First-principles data

[HSE06-D3(BJ)//r²SCAN+rVV10] hydroxylated rutile SnO2(110) with 4.7 on-top OH and 4.7 bridging OH per square nanometre, reaction OH* + EtOH → OEt* + H2O (surface group's replacement), 1.29 nm² cell (remark: not checked against measurements; a lower path may exist; sensitive to the slab's thickness): activation barrier from the adsorbed state = 0.96 eV, transition-state energy relative to the separated reactants = 0.21 eV, barrier for the back reaction of the adsorbed products = 0.77 eV
[HSE06 on r²SCAN geometries] amorphous Ga-Zn oxide (Ga:Zn = 5:1), Zn atom (bonded to 4 O at 1.89 to 2.08 Å), defect-free, quenched sample 8 (remark: such values missed their lab check; a learned potential made the glass): ⁶⁷Zn NMR quadrupolar coupling parameter C_Q = -27.7 MHz
[PBEsol ΔSCF on r²SCAN+rVV10 geometries] bare θ-TaN(0001), ending in Ta, C atom (in CH3; bonded to 3 H, and to 3 Ta of the surface) of reacted SiMe3Cl (split into C2H6Si (on Ta), CH3 (on Ta) and Cl (on Ta)), coverage 1.12 per nm² (remark: its lab check passed, but had no case like this; the surface is metastable, as it has a lower form; other products may be lower): C 1s core-level binding energy relative to EF (calibrated against one experimental peak) = 284.46 eV
[r²SCAN+rVV10] AlN(0001), with three F for every four top Al atoms, after adsorbing 4.0 HF per nm², 1.00 nm² cell (remark: a rebuilt layer, which a real surface needn't reach; from a provisional projection; the polar slab has an unscreened field): ⟨ICOHP⟩ of F–Al bonds for an added F atom bound to 2 Al with at least one of them over 0.6 Å higher than itself = -5.19 eV, ICOBI_avg(F–Al) for introduced F bound to 2 Al (the highest of them more than 0.6 Å above that F) = 0.38
[PBEsol on HSE06 geometries] cubic gallium monophosphide, Li(Ga) center, charge -1, spin 1/2, about C3v symmetry, nucleus: P with 3 Ga at 2.31 to 2.33 Å and 1 Li at 2.33 Å, 3.94 Å from the atom with the most spin, mean of 3 alike: atomic spin population (Voronoi partitioning) = 0.034 electrons
[r²SCAN+rVV10] B- and P-doped silica glass with B:P:Si = 3:2:14 (simulated as Si28B6P4O75), reaction Si-O + H2S → Si-SH + H-O of one molecule with one Si-O bond, at one 1.62 Å bond picked for a low transition state, with the attacked Si bonded to 4 O, and the leaving O to 2 Si at an angle of 144° to the bond, before the molecule comes (remark: the glass is a bond-switching model): Bader charge on the attacked Si atom = 3.27 e, Bader charge q(O) of the leaving atom = -1.63 e
[r²SCAN+rVV10] non-crystalline MgAl2O4, reaction Mg-O + HF → Mg-F + H-O of one molecule with one Mg-O bond, at one 2.09 Å bond picked as typical, with the attacked Mg bonded to 4 O, and the leaving O to 2 Al and 2 Mg at angles of 84°, 102° and 129° to the bond (remark: a learned potential made the glass): computed Γ-point band gap of the cell before the molecule is introduced = 4.19 eV
[RPBE//r²SCAN+rVV10] clean MgO(100), reaction NH3 → NH2* + H* (dissociative adsorption), 1.41 nm² cell (remark: not checked against measurements): binding energy before reaction (negative if bound) = -0.24 eV